DFT results

Formula; Symmetry; Method; Remark; Electron effective mass [m_e]
monoclinic GaClBrI; P21/m; rVV10; -; 0.45
monoclinic LaBS3; C2/m; r2SCAN; doubtful: two programs disagree under PBEsol; 0.80
rhombohedral AgBiSTe; R3m; LMBJ; doubtful; 0.22
monoclinic Ge2PtSe5S; Cm; LDA; -; 0.36
tetragonal AgZn2AlS4 (silver zinc aluminum sulfide); I-42m; r2SCAN; -; 0.22
monoclinic K2Cd2SnTe4 (potassium cadmium tin telluride); C2/m; PBEsol; -; 0.26
AlNO4; P21; PBEsol; -; 0.56
monoclinic ordered Cd0.25Hg0.25Zn0.5Te; Cm; TASK; -; 0.11
rhombohedral As2S2Se; R3m; r²SCAN+D3(BJ); doubtful: two programs disagree under rev-vdW-DF2; 0.22
tetragonal Cs2SrMnI4Br2; I4/mmm; r2SCAN; doubtful; 1.53
half-Heusler ZrIrSb; -; AK13; -; 0.43
monoclinic ScBiSe2Cl2; Cm; HSE06+D3(BJ); -; 0.55